Calculated properties

DFT (r2SCAN) gives Pt3Cu4 in I4/mmm a density of states within about 0.2 eV of the Fermi energy of 0.547 states/eV per atom.
DFT (r2SCAN) predicts that a (100)-oriented SrRh$_{2}$Ga$_{2}$ surface in P4/nmm (8.7 Å film) (remark: doubtful) has a density of states within about 0.2 eV of the Fermi energy of 0.385 states/eV per atom.
r2SCAN+SOC gives a (110)-oriented Nb$_{8}$Au surface in I4/mmm (20.5 Å film) a density of states within about 0.2 eV of the Fermi energy of 0.987 states/eV per atom.
DFT (PBEsol) gives the (10-10) surface of Fe3Al in P63/mmc (8.8 Å film) a density of states within about 0.2 eV of the Fermi energy of 1.066 states/eV per atom, a spin polarisation near the Fermi level of -6.46 % and a maximum local spin moment of 2.286 μ_B.